Simulation summary

NiAl(110) (clean surface), reaction [C6H6N]* + HfCl4 → Cl* + [C6H6N]HfCl3 at a full inhibitor layer of aniline (bound by aniline → C6H6N* + ½ H2; 4.3 per nm²), surface cell area 0.92 nm²
functional: optB88-vdW//r2SCAN+rVV10
remark: not checked against measurements
reaction energy from the separated reactants to the separated products: 0.79 eV

model native oxide of Cu: Cu<sub>2</sub>O(100), bridging OH coverage 5.6 per nm², reaction O-H* + HfCl4 → O-HfCl3* + HCl at a full inhibitor layer of acetic acid (bound by AcOH + OH* → C2H3O2* + H2O; 5.6 per nm²), less one molecule per cell,, surface cell area 1.43 nm²
functional: HSE06-D3(BJ)//r2SCAN+rVV10
remark: not checked against measurements; an unconfirmed saddle
E<sub>TS</sub> relative to the separated reactants: -0.35 eV
surface reaction barrier starting from the adsorbed state: 1.36 eV
E<sub>TS</sub>(inhibited) − E<sub>TS</sub>(uninhibited), each at its best site: 0.57 eV

aqueous [SnCl2(H2O)4]²⁺, octahedral, singlet
functional: B3LYP-D4/C-PCM with no outer waters
r(O–H) for the most positive H: 0.978 angstrom
vibrational ZPE: 275.4 kJ/mol
CN(Sn): 6

interstitially incorporated Au in amorphous Ta<sub>36</sub>Si<sub>14</sub>N<sub>50</sub>, starting positions at the largest voids, after relaxation, mean over sites
functional: PBEsol on r2SCAN geometries
remark: not checked against measurements; a learned potential made the glass; the glass settled further at some sites
solution energy relative to bulk Au: 0.90 eV